First-principles data

With MS2, we obtain for MgCu2SiS2TeSe in Cc an electronic DOS in a window of about ±0.4 eV centered on the Fermi energy of 0.375 states/eV per atom.
Calculations on AlHf2O5 in Cmcm, No. 63 with SG4 yield an electronic DOS in a window of about ±0.4 eV centered on the Fermi energy of 0.188 states/eV per atom.